Q: What does HSE06 give for the (010) surface of InNa$_{5}$O$_{4}$ in Pmmn, No. 59 (t$_{film}$ = 11.4 Å)?
A: The ionization potential is 4.43 eV.